Simulation summary

- cubic Zn4TeSe3 (P-43m): r2SCAN and r2SCAN+rVV10 max. EO coefficient rij 2.86 pm/V, maximum n³r 50.8 pm/V, highest n³r normalized by the relative permittivity in the field direction 5.22 pm/V, real part of the refractive index 2.609
- wurtz-stannite Cu2HgSiS4: r²SCAN max. EO coefficient rij 3.33 pm/V, maximum n³r 82.3 pm/V, highest n³r normalized by the relative permittivity in the field direction 6.67 pm/V
- rhombohedral Zn3Al2Te6 (R3): r2SCAN and r2SCAN+rVV10 max. EO coefficient rij 3.88 pm/V, maximum n³r 80.2 pm/V, highest n³r normalized by the relative permittivity in the field direction 7.78 pm/V
- triclinic IrSi3As2 (P1): r²SCAN max. EO coefficient rij 4.09 pm/V, maximum n³r 311 pm/V, highest n³r normalized by the relative permittivity in the field direction 14.5 pm/V